DFT results

SevenNet-l3i5 (machine-learned potential) run on Ga2AlN3 (Imm2) finished: incompressibility = 177 GPa